CaBi$_2$HfO$_6$ (R3, no. 146) was studied in hybrid DFT (HSE06), where its E$_{form}$ equals -2.31 eV per atom. Within SCAN+rVV10, Pb3SiO (Pm-3m) is found to have an E$_{form}$ of 0.00 eV per atom.